Task: estimate the TM result for the Nb_Hf defect in HfAg2Cs2Se4 (space group C222) (1 in 4) (remark: doubtful: it includes the strain energy of another functional's geometry).
Answer: ΔE_sub 2.35 eV

Q: What does rev-vdW-DF2 give for the Y_Ca defect in CaBaS2 (space group P6_3/mmc) (1 in 8) (remark: doubtful: it includes the strain energy of another functional's geometry)?
A: The ΔE_sub is 0.16 eV.

Q: What does r2SCAN+rVV10 give for Ni substituting for Ga in Ga2Se2Te (space group I41md) (1 in 16) (remark: doubtful: it includes the strain energy of another functional's geometry)?
A: The ΔE_sub is 2.02 eV.

Task: estimate the BEEF-vdW result for the Rb_Ba defect (next to 2 Ag and 10 Ga) in Ga3AgBa2 (space group Fmmm) (1 in 8) (remark: doubtful: it includes the strain energy of another functional's geometry).
Answer: ΔE_sub 1.50 eV

Task: estimate the DFT (PBEsol) result for the Bi_Se defect in rock-salt magnesium selenide (1 in 27).
Answer: ΔE_sub 3.77 eV

Task: estimate the r2SCAN+SOC result for the Cu_Nb defect in Cr3Si-type triniobium aluminide (1 in 24).
Answer: ΔE_sub 0.30 eV

Q: What does SevenNet-0 (machine-learned potential) give for Pb substituting for Ge (6-fold site) in EuCoGe3 (space group I4mm) (1 in 15)?
A: The ΔE_sub is 1.12 eV.

Task: estimate the HSE06 hybrid DFT result for the Ti_Mo defect in Chevrel-phase BiMo6Se8 (1 in 12) (remark: doubtful: the cells may differ in a second way, such as a distortion that only some of them made, so their differences needn't come from the stated change).
Answer: ΔE_sub -1.23 eV

Q: What does DFT (PBEsol) give for the Si_Ge defect in SnV6Ge (space group Pm-3) (1 in 4)?
A: The ΔE_sub is -0.48 eV.

Task: estimate the PET-OMat-S (machine-learned potential) result for the Si_P defect (site 2 of 2) in lithium titanium pyrophosphate (space group P2_1) (1 in 8).
Answer: ΔE_sub -2.38 eV

Q: What does vdW-DF-cx give for In substituting for W in hexagonal WC (space group P-6m2) (1 in 18) (remark: doubtful: it includes the strain energy of another functional's geometry)?
A: The ΔE_sub is 5.79 eV.

Q: What does DFT (PBEsol) give for V substituting for Pt in Ti3Pt (space group Pm-3n) (1 in 8)?
A: The ΔE_sub is 3.25 eV.

Task: estimate the r2SCAN meta-GGA result for the Ga_B defect (7-fold site) in NiB4 (space group R-3m) (1 in 52).
Answer: ΔE_sub 1.40 eV

Q: What does HSE06 hybrid DFT give for the In_Nb defect in A15 niobium-tin (1 in 24)?
A: The ΔE_sub is 0.16 eV.

Q: What does DFT (PBEsol) give for Ba substituting for K in KTaO3 (space group C2/c) (1 in 8)?
A: The ΔE_sub is -1.13 eV.

Task: estimate the r2SCAN meta-GGA result for the Mo_Ti defect in Al2Ti6O (space group Fm-3m) (1 in 24) (remark: doubtful).
Answer: ΔE_sub 0.65 eV

Q: What does AM05 give for the Sb_Co defect in A15 CoV3 (1 in 8) (remark: doubtful: it includes the strain energy of another functional's geometry)?
A: The ΔE_sub is 0.86 eV.

Q: What does DFT (PBEsol) give for Ru substituting for Rh in MgRh2Pt (space group P4/mmm) (1 in 16)?
A: The ΔE_sub is 0.73 eV.

Task: estimate the vdW-DF result for the In_Sc defect (site 1 of 2) in ScY3O6 (space group R-3) (1 in 4) (remark: doubtful: it includes the strain energy of another functional's geometry).
Answer: ΔE_sub 5.78 eV

Task: estimate the PET-OMat-S (machine-learned potential) result for the As_N defect in manganese carbodiimide (space group R-3m) (1 in 16).
Answer: ΔE_sub 3.41 eV

Q: What does BLYP give for the Pd_Ag defect in In6AgBa (space group P4/mmm) (1 in 4) (remark: doubtful: it includes the strain energy of another functional's geometry)?
A: The ΔE_sub is -0.85 eV.

Q: What does SOGGA11 give for the Au_Co defect in cobalt distannide (space group I4/mcm) (1 in 8) (remark: doubtful: it includes the strain energy of another functional's geometry)?
A: The ΔE_sub is 0.20 eV.

Task: estimate the r2SCAN meta-GGA result for the C_O defect (next to 4 Ca) in cubic pyrochlore calcium pyrotantalate (1 in 28).
Answer: ΔE_sub 9.16 eV

Q: What does DFT-LDA give for the Bi_Y defect in ZnYCsTe3 (space group Cmcm) (1 in 6) (remark: doubtful: it includes the strain energy of another functional's geometry)?
A: The ΔE_sub is 3.29 eV.